Simulation summary

1. one boron atom on suspended defect-free monolayer 1H-WS2, atom at the site where it lands: r2SCAN+rVV10 wavenumber of the guest's highest vibration in the harmonic approximation (sheet immobilised) 755 cm-1, harmonic wavenumber ν̃ of the 2nd highest guest mode (rigid membrane) 714 cm-1, guest harmonic frequency ω (mode 3 in descending order, sheet held stationary) 440 cm-1
2. one Ar atom on free-standing monolayer 1H-MoS2 with two S vacancies, one in each face and as close as they can be, at the transition state for passing through: r2SCAN+rVV10 (remark: bonds of the sheet break open; new bonds form within the sheet) wavenumber of the guest's highest vibration in the harmonic approximation (sheet immobilised) 315 cm-1, harmonic wavenumber ν̃ of the 2nd highest guest mode (rigid membrane) 236 cm-1
3. one selenium atom on suspended defect-free monolayer 1H-MoS2, atom at the site where it lands: r2SCAN+rVV10 wavenumber of the guest's highest vibration in the harmonic approximation (sheet immobilised) 255 cm-1
4. one Si atom on a suspended h-BN monolayer with a B-centred tetravacancy (the B and its three nearest neighbours removed), atom at the site where it lands: r2SCAN+rVV10 wavenumber of the guest's highest vibration in the harmonic approximation (sheet immobilised) 370 cm-1, harmonic wavenumber ν̃ of the 2nd highest guest mode (rigid membrane) 357 cm-1, guest harmonic frequency ω (mode 3 in descending order, sheet held stationary) 124 cm-1
5. one Ar atom on free-standing graphene with a four-atom hole (one C and its three neighbours), at the transition state for passing through: r2SCAN+rVV10 wavenumber of the guest's highest vibration in the harmonic approximation (sheet immobilised) 392 cm-1, harmonic wavenumber ν̃ of the 2nd highest guest mode (rigid membrane) 388 cm-1, wavenumber of the imaginary mode along the path with the sheet atoms held in place 191 cm-1
6. one F atom on free-standing graphene with a four-atom hole (one C and its three neighbours) whose 6 rim atoms each carry one H, atom at the site where it lands: r2SCAN+rVV10 wavenumber of the guest's highest vibration in the harmonic approximation (sheet immobilised) 582 cm-1, harmonic wavenumber ν̃ of the 2nd highest guest mode (rigid membrane) 320 cm-1, guest harmonic frequency ω (mode 3 in descending order, sheet held stationary) 250 cm-1